First-principles data

cassiterite (SnO2), Fe interstitial defect, isotropic average, defect density 1e20 cm-3, +3 charge state, 5 unpaired spins, electron-phonon scattering not included by HSE06 (partly with r²SCAN force constants) + T-matrix and Boltzmann transport (remark: the same calculation in r2SCAN missed its lab check on dopants that give free carriers; the defect's scattering is probably a little low; leaves out scattering by the defect's spin or reorientation) -> lattice thermal conductivity at room temperature with a boundary scattering length of 20 nm 8.60 W/(m·K), lattice thermal conductivity at room temperature with a boundary scattering length of 100 nm 13.5 W/(m·K), lattice thermal conductivity at room temperature with a boundary scattering length of 1000 nm 19.9 W/(m·K)
the gas-phase dissociative ionization e⁻ + GeMe2(NMe2) → GeMe(NMe2) + CH3⁺ + 2 e⁻ by B2GP-PLYP-D3(BJ)//ωB97X-D3(BJ) (remark: not checked against measurements) -> thermodynamic threshold energy at 0 K 11.20 eV
amorphous In-Zn oxide (In:Zn = 1:3), Zn atom (bonded to 4 O; 2.54 Å from the defect) at an O vacancy holding two H (charge +2; as one H on metal and a hydroxyl; the missing O was bonded to 2 In and 2 Zn; nearest metals Zn at 1.8 Å, Zn at 2.3 Å, In at 2.5 Å, In at 2.6 Å and Zn at 2.8 Å) by HSE06 on r²SCAN geometries (remark: such values missed their lab check; a learned potential made the glass) -> ⁶⁷Zn quadrupolar coupling constant C_Q 23.8 MHz
monoclinic (P21/c) Hf0.5Zr0.5O2 with Be on 3.12% of the cation sites and compensating vacancies on 1.56% of the O sites, stress-free, one quasi-random Zr16Hf15BeO63 cell by r2SCAN (remark: not checked against measurements) -> smallest pseudocubic lattice constant 5.126 Å, intermediate axis length of the pseudocubic unit cell 5.197 Å, max(apc, bpc, cpc) 5.316 Å
reaction Ni(iPr-amd)2* → Ni(CH3CH(CH2)NC(CH3)NCH(CH3)CH3)(iPr-amd)* + H* on Al/Ni-terminated NiAl(110) precovered with 2.4 CH3 per nm², 1.64 nm² cell, iPr-amd: N,N'-diisopropylacetamidinate by harmonic transition-state theory on r²SCAN+rVV10//rev-vdW-DF2 (remark: the same calculation in rev-vdW-DF2 missed its lab check on clean surfaces' barriers; any barrier to entering the layer is left out; may be too fast, as any rise to the separated fragments isn't counted) -> base-10 logarithm of the reaction probability per incident gas molecule at 300 °C, if not blocked by the layer -4.0
monoclinic HfO2(-111) after fluorination to a coverage of 18.3 F/nm², one impact of a neutral 15 eV Ar atom, incident along the normal, aimed at a point 0.1 Å from the middle of the widest gap between the top atoms, on a line that passes 1.73 Å from F 1.0 Å above the top and 1.85 Å from F 0.3 Å above the top, slab at 0 K by r²SCAN+rVV10 on r²SCAN geometries (remark: not checked against measurements; one trajectory, not a mean; too near zero to tell its sign) -> residual energy change ΔE (relaxed slab and departed species at rest minus unperturbed slab and free projectile) 0.02 eV
gas-phase dissociative electron attachment e⁻ + ZrMe4 → ZrMe3⁻ + CH3 by PBE0-D3(BJ)//ωB97X-D3(BJ) (remark: not checked against measurements) -> thermodynamic threshold energy at 0 K 2.74 eV
Mo(110) with half a monolayer of O adsorbed at three-fold hollows in a (2×1) pattern, N atom (bonded to 2 C and Sn; one of 2 alike) of intact adsorbed Sn(NMe2)4, areal coverage of 0.89 per square nanometer by r²SCAN on r²SCAN+rVV10 geometries (remark: the hole is probably overscreened in this small cell) -> net Bader charge of the core-ionized nitrogen atom, core-hole charge included -1.19 e, core-hole-induced increase in the adsorbate's Bader electron count (overestimates CT) 0.50